Computed values

Formula, System, Theory, Remark, Quadrupole coupling C_Q of ⁷¹Ga [MHz]
non-crystalline InGaZnO4 formed by cooling at 3 kelvin per picosecond, "Ga atom (bonded to 5 O; 2.14 Å from the defect) at an O vacancy (charge +2; the missing O was bonded to 3 Ga; nearest metals Ga at 1.7 Å, Ga at 2.1 Å, Ga at 2.7 Å, Ga at 2.7 Å and In at 3.3 Å)", HSE06 on r2SCAN geometries, such values missed their lab check; a learned potential made the glass; includes a lasting rearrangement of the glass, -23.4